TASK run on Ru7Ni3 (P-6m2) finished: DOS near EF (about ±0.4 eV) = 0.999 states/eV per atom, degree of spin polarisation around EF = -30.90 %, largest on-site spin moment = 0.820 μB
DFT (PBEsol) run on NbTaN2 (P-3m1) finished: DOS near EF (about ±0.4 eV) = 0.284 states/eV per atom, GH = 205.4 GPa, E_VRH = 513.3 GPa, c11 = 523.1 GPa, c12 = 275.3 GPa, c13 = 168.1 GPa